Simulation summary

Sc at the coincidence interface of Al(111) with Ti-terminated TiN(111), most stable site, one solute atom per 0.90 nm², matched at 13:12 surface cells, rotated by 16.1°, TiN strained by -1.7% and -1.7% | r2SCAN (remark: an idealized interface, with no sites tried inside the TiN) | solute-to-nearest-Al distance for the Sc solute: 2.80 Å | Bader partial charge of the Sc impurity atom: 1.25 e | μ_Hirshfeld(Sc solute): 0.00 μ_B | atomic volume of the Sc solute (Voronoi): 17.0 Å³